DFT results

tin monoxide (Pmn21, No. 31), 2D sheet, 3 layers by PBE+D3(BJ) → cleavage energy 0.41 J/m²